First-principles data

When tetragonal ordered TiTa₀.₅Nb₀.₅ in P4/mmm is calculated with r2SCAN, the avg. Bader charge (Ti) is 0.82 e, the avg. Bader charge (Ta) is -0.95 e and the avg. Bader charge (Nb) is -0.68 e.

We ran r2SCAN+rVV10 on trigonal Hg₃GeO₂F₆ in P3̄m1 and found that its avg. Bader charge (Hg) is 1.17 e, its avg. Bader charge (Ge) is 2.80 e, its avg. Bader charge (O) is -0.90 e and its avg. Bader charge (F) is -0.75 e.

We ran r2SCAN on cubic Ir₆Y₂B in Fm3̄m and found that its avg. Bader charge (Y) is 1.74 e, its avg. Bader charge (Ir) is -0.61 e and its avg. Bader charge (B) is 0.17 e.

We ran r2SCAN on tetragonal AuNi₃La₂Ge₄ in P4̄m2 and found that its avg. Bader charge (La) is 1.55 e, its avg. Bader charge (Ni) is -0.38 e, its avg. Bader charge (Au) is -0.86 e and its avg. Bader charge (Ge) is -0.28 e.

When SrPtCl6 in C2/c is calculated with r2SCAN+rVV10, the avg. Bader charge (Sr) is 1.66 e, the avg. Bader charge (Pt) is 1.06 e and the avg. Bader charge (Cl) is -0.45 e.

When hexagonal CrHf₆Sb₂ in P6̄2m is calculated with r2SCAN, the avg. Bader charge (Hf) is 0.90 e, the avg. Bader charge (Cr) is -1.71 e and the avg. Bader charge (Sb) is -1.84 e.

We ran r2SCAN on Ca2In4Sn3 in C2/m and found that its avg. Bader charge (Ca) is 1.33 e, its avg. Bader charge (In) is -0.21 e and its avg. Bader charge (Sn) is -0.61 e.

When trigonal AmCs₃Sb₂O₆ in P3̄m1 is calculated with r2SCAN, the avg. Bader charge (Cs) is 0.82 e, the avg. Bader charge (Am) is 2.15 e, the avg. Bader charge (Sb) is 1.69 e and the avg. Bader charge (O) is -1.33 e.

When orthorhombic Zn₃La₂Si₆ in Cmcm is calculated with r2SCAN, the avg. Bader charge (La) is 1.45 e, the avg. Bader charge (Zn) is 0.08 e and the avg. Bader charge (Si) is -0.53 e.

We ran r2SCAN on trigonal ZnAgAmP₂ in P3m1 and found that its avg. Bader charge (Am) is 1.44 e, its avg. Bader charge (Ag) is 0.08 e, its avg. Bader charge (Zn) is 0.65 e and its avg. Bader charge (P) is -1.09 e.

We ran r2SCAN on tetragonal Zn₂MgCaO₄ in I4̄2m and found that its avg. Bader charge (Ca) is 1.54 e, its avg. Bader charge (Mg) is 1.73 e, its avg. Bader charge (Zn) is 1.23 e and its avg. Bader charge (O) is -1.43 e.

When monoclinic OsPbAg₂Cl₈ in P2/m is calculated with r2SCAN+rVV10, the avg. Bader charge (Ag) is 0.62 e, the avg. Bader charge (Pb) is 1.35 e, the avg. Bader charge (Os) is 1.46 e and the avg. Bader charge (Cl) is -0.51 e.

When triclinic TiTlNa₂Br₆ in P1 is calculated with r2SCAN+U+rVV10, the avg. Bader charge (Na) is 0.88 e, the avg. Bader charge (Tl) is 0.69 e, the avg. Bader charge (Ti) is 1.82 e and the avg. Bader charge (Br) is -0.71 e.

We ran r2SCAN+rVV10 on monoclinic Y₄SiPTe₂ in P2/m and found that its avg. Bader charge (Y) is 1.74 e, its avg. Bader charge (Si) is -2.16 e, its avg. Bader charge (P) is -2.01 e and its avg. Bader charge (Te) is -1.40 e.

When SrGa4O7 in Pmn21 is calculated with r2SCAN, the avg. Bader charge (Sr) is 1.72 e, the avg. Bader charge (Ga) is 1.92 e and the avg. Bader charge (O) is -1.34 e.

We ran r2SCAN on monoclinic Sn₂InCu₂ in C2/c and found that its avg. Bader charge (Cu) is -0.39 e, its avg. Bader charge (In) is 0.36 e and its avg. Bader charge (Sn) is 0.21 e.

When monoclinic AlIn₂F₅ in C2/c is calculated with r2SCAN+rVV10, the avg. Bader charge (In) is 0.88 e, the avg. Bader charge (Al) is 2.64 e and the avg. Bader charge (F) is -0.88 e.

When orthorhombic SrNa₄Br₆ in Cmcm is calculated with r2SCAN+rVV10, the avg. Bader charge (Na) is 0.87 e, the avg. Bader charge (Sr) is 1.61 e and the avg. Bader charge (Br) is -0.85 e.

We ran r2SCAN on hexagonal V₂P (divanadium phosphide) in P6̄2m and found that its avg. Bader charge (V) is 0.86 e and its avg. Bader charge (P) is -1.72 e.

We ran r2SCAN on hexagonal Ga₄MgYb in P6̄m2 and found that its avg. Bader charge (Yb) is 1.29 e, its avg. Bader charge (Mg) is 1.57 e and its avg. Bader charge (Ga) is -0.72 e.

We ran r2SCAN+U on Ba2GdFeO6 in Fm-3m and found that its avg. Bader charge (Ba) is 1.58 e, its avg. Bader charge (Gd) is 2.08 e, its avg. Bader charge (Fe) is 2.02 e and its avg. Bader charge (O) is -1.21 e.

When tetragonal Rh₈Fe in I4/mmm is calculated with r2SCAN, the avg. Bader charge (Fe) is 0.74 e and the avg. Bader charge (Rh) is -0.09 e.

When monoclinic PtSr₆As₂N in P2₁/c is calculated with r2SCAN+rVV10, the avg. Bader charge (Sr) is 1.34 e, the avg. Bader charge (Pt) is -1.94 e, the avg. Bader charge (As) is -2.05 e and the avg. Bader charge (N) is -2.02 e.

We ran r2SCAN+rVV10 on triclinic NaAu(CN₃S₂)₂·3H₂O in P1̄ and found that its avg. Bader charge (Na) is 0.89 e, its avg. Bader charge (Au) is 0.12 e, its avg. Bader charge (C) is 0.09 e, its avg. Bader charge (O) is -1.25 e, its avg. Bader charge (N) is -0.45 e and its avg. Bader charge (H) is 0.61 e.